First-principles data

tetragonal Cl4Li2Zn (I-42m, No. 121), wavelength: 2090; crystal optics for second-harmonic generation (r2SCAN+rVV10's bands, shifted to HSE06's gap); Δn(2090 nm) 0.010; minimum phase-matchable second-harmonic wavelength λ_SH 701 nm
orthorhombic GaLiS2 (Pna2_1, No. 33), wavelength: 2090; crystal optics for second-harmonic generation (r2SCAN's bands, shifted to HSE06's gap); Δn(2090 nm) 0.041; minimum phase-matchable second-harmonic wavelength λ_SH 654 nm
MgCdS2 (F-43m), wavelength: 2090; crystal optics for second-harmonic generation (r2SCAN+rVV10's bands, shifted to HSE06's gap); Δn(2090 nm) 0.000